{"formula": "MgHgGeSe4", "sg": "C2, No. 5", "xc": "PET-OMat-S (machine-learned potential)", "excess enthalpy over a mechanical mixture of I-4 Hg2GeSe4 and I-4 Mg2GeSe4 [meV/atom]": -0.821}